Task: estimate the PBEsol at r2SCAN's lattice result for the Al_Y–Ge_Y complex in bixbyite Y2O3 (charge -1, C1 symmetry, local vibrational mode: the 2nd highest of 3 found about its light atoms, mainly a stretch of O-Al) (remark: its lab check passed, but had no case like this).
Answer: harmonic vibrational frequency 626 cm^-1

Q: What does r2SCAN-D4//ωB97X-D3(BJ) (ωB97X-V for some structures) give for the gas-phase reaction MoO2Br2 + Si(NH2)4 → MoO2(NH2)Br + SiBr(NH2)3 (second reactant: a molecular model of an amino group; surface modeled: silicon nitride) (remark: not checked against measurements; the saddle lies below the separated products; another of the model's groups binds in the highest saddle, which may lie too low; a lower saddle may exist)?
A: The 298 K activation enthalpy for the singlet channel measured from the separated-reactant asymptote is -0.9 kJ/mol.